| formula | space group | system | method | remark | result | expt. |
|---|---|---|---|---|---|---|
| Al2InGaO6 | R3 | +1.6% uniaxial strain along [11-20], other dimensions held | PBEsol | - | calculated minimum direct band gap 2.952 eV | - |
| AlB2-type HfB2 | - | P = 12 GPa | PBEsol | - | (V − V_0)/V_0 -4.116 % | - |
| tetragonal MgNd | #123 | biaxially strained by -2% in the (001) plane | PET-OMat-S (machine-learned potential) | - | strain energy E_s 2.606 meV per atom; mean in-plane normal stress in the tension-positive convention -0.734 GPa | - |
| tetragonal TiWAl6 | #123 | - | EAM (force field) | doubtful: it relaxed to a cell whose proportions differ from the given one's by over 8% | Hill shear modulus 25.16 GPa; modulus of elasticity (Hill average) 68.52 GPa; second-order elastic constant C11 107.6 GPa; second-order elastic constant C12 75.15 GPa; second-order elastic constant C13 69.60 GPa; second-order elastic constant C33 100.1 GPa | - |
| rhombohedral Zn2SnGeO6 | #146 | biaxially strained by -0.8% in the (10-10) plane | PBEsol | - | length of lattice vector c 13.47 Å; theoretical density 6.712 g/cm3; average distance from each atom to its closest neighbor 1.935 Å; min. Sn–1NN distance 2.029 Å; largest Sn–ligand distance in the first coordination shell 2.124 Å; ε_zz (z normal to the (10-10) plane) 0.677 % | - |
| tetragonal BaSrZr2O6 | #121 | - | r2SCAN | doubtful | hole effective mass m_h* harmonically averaged over directions 2.401 m0 | - |
| hexagonal WMo3Te8 | #187 | - | r²SCAN+rVV10 | - | average volume per atom 25.7 Å^3/atom | - |
| AlSb | F-43m | - | optB88-vdW | - | calculated band gap 1.28 eV | band gap 1.62 eV (300 K) |